Calculated properties

[rev-vdW-DF2] the reaction Ir(Me-amd)(CO)2* → Ir(Me-amd)(CO)* + CO* on Ir(111) precovered with 5.6 CO per nm², 1.61 nm² cell, Me-amd: N,N'-dimethylacetamidinate (remark: the barrier may be too high, as the path starts above the reactants' lowest state): stretched Ir-C bond length in the TS geometry (bond breaking) = 2.28 Å, imaginary frequency of the transition state (magnitude, rigid slab) = 74 cm^-1, Bader charge on the adsorbate in the transition state (net) = 0.02 e, ZPE correction to the forward barrier = -0.04 eV